Simulation summary

Mg3PdIn [C2/m], (100) surface, 10.2 Å film
functional: DFT-LDA
vacuum work function: 3.25 eV

(001) cubic CGa2Nb3 surface [P4132, No. 213], thickness t = 8.8 Å
functional: SOGGA
vacuum work function: 3.88 eV

trigonal FeO6Pd2 [P-31m, No. 162], freestanding sheet, 2 monolayers
functional: rVV10
remark: doubtful
vacuum work function: 7.12 eV

Ti4CoCu3 [I4mm], (100) surface, 6.4 Å film
functional: r2SCAN+rVV10
vacuum work function: 4.30 eV

SrAl [R-3m], (11-20) surface, 4.5 Å film
functional: GGA-PBEsol
vacuum work function: 2.96 eV

HfZr4C5 [I4/mmm], (110) surface, 4.7 Å film
functional: r²SCAN
vacuum work function: 2.98 eV

YCo2AlC [Cmcm], (100) surface, 5.7 Å film
functional: HSE
vacuum work function: 4.16 eV

CuO4Ru, slab model of the (010) surface, ~9 Å slab cut parallel to {100} of the tetragonal parent structure, with Se occupying the outermost O sites
functional: r²SCAN
vacuum work function: 5.81 eV

(10-10) trigonal Ca2Cu4GeSi surface [P-3m1, No. 164], thickness t = 3.5 Å
functional: GGA-PBEsol
remark: doubtful
vacuum work function: 3.45 eV

(100) tetragonal Co5Fe2Ti surface [I4/mmm, No. 139], thickness t = 9.6 Å
functional: optPBE-vdW
remark: doubtful
vacuum work function: 4.78 eV

Ca2PtAu [Amm2], (010) surface, 5.8 Å film
functional: rev-vdW-DF2
vacuum work function: 3.33 eV

As2Ni5Sn, slab model of the (001) surface, around 11 Å in thickness, indices relative to the ordered structure's axes, outermost As exchanged for P
functional: AM05
vacuum work function: 5.11 eV

(001) monoclinic LaRuSn surface [C2/m, No. 12], thickness t = 14.9 Å
functional: HSE
vacuum work function: 2.80 eV

(100) tetragonal AsIn2Sb surface [P4/nmm, No. 129], thickness t = 11.3 Å
functional: HISS
vacuum work function: 4.35 eV

Ag2Pd3Pt, slab model of the (001) surface, around 8 Å in thickness, indices relative to the ordered structure's axes, outermost Ag exchanged for Au
functional: r²SCAN
vacuum work function: 5.16 eV

(100) tetragonal InMgZr2 surface [I4/mmm, No. 139], thickness t = 4.4 Å
functional: HSE
vacuum work function: 3.45 eV

(110) tetragonal AgHf2Nb surface [P4/mmm, No. 123], thickness t = 4.8 Å
functional: HISS
vacuum work function: 4.16 eV

(100) tetragonal Ni2RuW surface [I4/mmm, No. 139], thickness t = 7.3 Å
functional: optPBE-vdW
vacuum work function: 4.81 eV

(100) tetragonal ditantalum silicide surface [I4/mcm, No. 140], thickness t = 9.2 Å
functional: r²SCAN
vacuum work function: 3.73 eV

(100) tetragonal Pb2Pd surface [I4/mcm, No. 140], thickness t = 13.8 Å
functional: HSE
vacuum work function: 3.78 eV

(10-10) trigonal Ni2RhTe6 surface [P-31m, No. 162], thickness t = 5.8 Å
functional: HSE
vacuum work function: 5.31 eV

Al2BIr6, slab model of the (111) surface, approximately 9 Å thick, indexed in the unit cell of the ordered structure
functional: MS-PBEl
vacuum work function: 5.41 eV

(100) orthorhombic Ag2CaMg5 surface [Immm, No. 71], thickness t = 5.4 Å
functional: HSE
vacuum work function: 3.49 eV

MoSe3TaTe, gallium incorporated on the molybdenum sublattice (next to 3 Se and 3 Te) in a sheet, substitution level 1/6
functional: HSE
remark: doubtful
vacuum work function: 5.20 eV

(100) tetragonal Ge2NiYZn surface [I-4m2, No. 119], thickness t = 4.0 Å
functional: GGA-PBEsol
vacuum work function: 4.11 eV

(11-20) rhombohedral AgPt3 surface [R-3m, No. 166], thickness t = 8.3 Å
functional: v2-sregTM
vacuum work function: 4.96 eV

trigonal NiSTe [P3m1, No. 156], freestanding sheet, 4 monolayers
functional: rVV10
remark: doubtful
vacuum work function: 4.63 eV

VMoSi, (10-10) film, about 12 Å thick (on the ordered crystal's own axes)
functional: r²SCAN
vacuum work function: 4.62 eV

Ta5W4Ru, (110) film, about 9 Å thick
functional: vdW-DF2
vacuum work function: 4.93 eV

(110) tetragonal NiRh8 surface [I4/mmm, No. 139], thickness t = 22.5 Å
functional: r2SCAN+rVV10
vacuum work function: 5.21 eV

(010) orthorhombic HfN2Nb surface [Pbcm, No. 57], thickness t = 10.5 Å
functional: r2SCAN+SOC
vacuum work function: 3.56 eV

(100) tetragonal IrLaP2Ru surface [P4/nmm, No. 129], thickness t = 6.3 Å
functional: r²SCAN
vacuum work function: 3.77 eV